First-principles data

DFT (PBEsol) predicts that Ni substituting for Co (13-fold site) in Ti5Co3 in P4/mmm (1 in 12) has a mean density of states in a window of roughly ±0.4 eV centred on EF of 0.992 states/eV per atom, a spin polarisation of the electronic states near the Fermi level of 0.15 %, a net spin magnetization integrated over the cell of 1.947 μ_B and a highest spin moment of any atom of 0.441 μ_B.
r2SCAN meta-GGA predicts that Sc7WSi16 in C2 (middle pair) has a mean density of states in a window of roughly ±0.4 eV centred on EF of 0.304 states/eV per atom and a defect pairing energy (negative when pairing is favourable) of 0.180 eV.
HSE06 hybrid DFT gives the point defect P_{Si} (site 2 of 2) in Nb2ZrSi2C5 in No. 156 (1 in every 8 substituted) a mean density of states in a window of roughly ±0.4 eV centred on EF of 0.244 states/eV per atom.
HSE06 hybrid DFT predicts that the point defect Cu_{Nb} in rock-salt niobium(IV) carbide in No. 225 (1 in every 16 substituted) has a mean density of states in a window of roughly ±0.4 eV centred on EF of 0.319 states/eV per atom.
optB86b-vdW predicts that CrB-type niobium monoboride has a mean density of states in a window of roughly ±0.4 eV centred on EF of 0.246 states/eV per atom.
r2SCAN meta-GGA gives NbV5C4 in P4/m a mean density of states in a window of roughly ±0.4 eV centred on EF of 0.511 states/eV per atom, an E_VRH of 389.9 GPa and a ΔH_mix relative to Nb3C2 (P4/mbm) and V3C2 (P4/mbm) of 100.6 meV per atom.
DFT (PBEsol) gives Sc3GeTe2 in No. 70 a mean density of states in a window of roughly ±0.4 eV centred on EF of 0.411 states/eV per atom.
rMGGAC gives Mg3CaBa2 in No. 123 a mean density of states in a window of roughly ±0.4 eV centred on EF of 0.880 states/eV per atom.
DFT (PBEsol) predicts that the point defect Hf_{Zr} in ordered Zr0.5Ti0.5Au3 in No. 12 (1 in every 4 substituted) has a mean density of states in a window of roughly ±0.4 eV centred on EF of 0.606 states/eV per atom.
DFT (PBEsol) gives Pd3SrSi in No. 12 a mean density of states in a window of roughly ±0.4 eV centred on EF of 0.387 states/eV per atom.
r2SCAN meta-GGA gives P substituting for Se (3-fold site) in Sb3Se4 in R-3m (1 in 16) a mean density of states in a window of roughly ±0.4 eV centred on EF of 0.354 states/eV per atom.
r2SCAN+D3(BJ) gives Nb8SeS3 in I4mm a mean density of states in a window of roughly ±0.4 eV centred on EF of 0.548 states/eV per atom and a ΔH_mix relative to Nb2Se (P4/nmm) and Nb2S (P4/nmm) of 3.914 meV per atom.
HSE06 hybrid DFT predicts that the neutral point defect V_{Ta} in TaZr3C2N2 in No. 166 (32-site supercell) has a mean density of states in a window of roughly ±0.4 eV centred on EF of 0.206 states/eV per atom.
r2SCAN meta-GGA gives a neutral In vacancy in Mn2Pd4InSn in R-3m (32-atom cell) a mean density of states in a window of roughly ±0.4 eV centred on EF of 0.421 states/eV per atom, a spin polarisation of the electronic states near the Fermi level of -9.75 % and a highest spin moment of any atom of 4.194 μ_B.
HISS gives the point defect Ga_{Nb} in D022 Pd3Nb in No. 139 (1 in every 9 substituted) a mean density of states in a window of roughly ±0.4 eV centred on EF of 0.317 states/eV per atom.
DFT (PBEsol) gives the point defect Cd_{Ca} in Ag16Ca6N in No. 229 (1 in every 12 substituted) a mean density of states in a window of roughly ±0.4 eV centred on EF of 0.353 states/eV per atom.
DFT (PBEsol) gives the neutral point defect V_{Co} in CuCoCa2N2 in No. 47 (24-site supercell) (remark: doubtful: the moment doesn't fit the electron count, so bands are partly filled on this k-mesh) a mean density of states in a window of roughly ±0.4 eV centred on EF of 0.432 states/eV per atom, a spin polarisation of the electronic states near the Fermi level of 24.67 %, a net spin magnetization integrated over the cell of 1.107 μ_B and a highest spin moment of any atom of 0.796 μ_B.
SOGGA predicts that RhSi2 in No. 64 (remark: doubtful) has a mean density of states in a window of roughly ±0.4 eV centred on EF of 0.329 states/eV per atom.
HSE06+D3(BJ) gives the point defect Bi_{Se} (site 1 of 2) in 3R-niobium(IV) selenide in No. 160 (1 in every 32 substituted) (remark: doubtful: the cells may differ in a second way, such as a distortion that only some of them made, so their differences needn't come from the stated change) a mean density of states in a window of roughly ±0.4 eV centred on EF of 0.372 states/eV per atom.
r2SCAN meta-GGA predicts that IrRuLaP2 in No. 129 has a mean density of states in a window of roughly ±0.4 eV centred on EF of 0.341 states/eV per atom.
DFT-LDA predicts that the neutral point defect Nb_{Sc} in Nb2ScSi2 in No. 127 (30-site supercell) (remark: doubtful) has a mean density of states in a window of roughly ±0.4 eV centred on EF of 0.442 states/eV per atom.
WC predicts that the point defect W_{Zr} (12-fold site) in Cu4Zr3Si4 in No. 12 (1 in every 9 substituted) has a mean density of states in a window of roughly ±0.4 eV centred on EF of 0.430 states/eV per atom.
DFT (PBEsol) predicts that In3MgLaSr3 in No. 160 has a mean density of states in a window of roughly ±0.4 eV centred on EF of 0.691 states/eV per atom and a ΔH_mix relative to La4MgIn3 (R-3m) and Sr4MgIn3 (R-3m) of 14.98 meV per atom.
rev-vdW-DF2 predicts that the point defect Si_{As} in ordered AlP0.5As0.5 in No. 187 (1 in every 9 substituted) has a mean density of states in a window of roughly ±0.4 eV centred on EF of 0.227 states/eV per atom.
DFT (PBEsol) gives Mo2Ti4Si5 in No. 15 a mean density of states in a window of roughly ±0.4 eV centred on EF of 0.508 states/eV per atom.
r2SCAN meta-GGA gives the point defect Pt_{Rh} in Al2Ni8RhNb in No. 123 (1 in every 4 substituted) a mean density of states in a window of roughly ±0.4 eV centred on EF of 0.804 states/eV per atom.
HSE06 hybrid DFT gives the neutral point defect V_{Ge} in Pd2SrGeP in No. 107 (25-site supercell) a mean density of states in a window of roughly ±0.4 eV centred on EF of 0.343 states/eV per atom.
DFT (PBEsol) predicts that BiInAu2Ba in No. 119 has a mean density of states in a window of roughly ±0.4 eV centred on EF of 0.466 states/eV per atom.
DFT (PBEsol) gives a neutral Al vacancy (5-fold site) in Sr2Pt4GaAl3 in P-4m2 (30-atom cell) a mean density of states in a window of roughly ±0.4 eV centred on EF of 0.463 states/eV per atom.
r2SCAN meta-GGA gives the point defect Mo_{Zr} in Sn2Ti3Zr3Si in No. 189 (1 in every 9 substituted) a mean density of states in a window of roughly ±0.4 eV centred on EF of 0.513 states/eV per atom.
r2SCAN+D3(BJ) gives a neutral O interstitial in PdAu3 in Pmm2 (32-atom cell) a mean density of states in a window of roughly ±0.4 eV centred on EF of 0.361 states/eV per atom.
DFT (PBEsol) predicts that Ga2Au3Sr in No. 191 (remark: doubtful) has a mean density of states in a window of roughly ±0.4 eV centred on EF of 0.425 states/eV per atom.